According to GGA-PBEsol, a neutral vacancy on the O sublattice (site 3 of 3) in Ta2O5 (ditantalum pentoxide) (space group Pbam) (oxygen-rich, 28 atoms/cell) has a ΔE_f of 6.36 eV. According to GGA-PBE, a neutral vacancy on the Ge sublattice in Si4GeSn3 (space group P2) (pure-element reservoirs, 32-atom supercell) has a ΔE_f of 1.57 eV.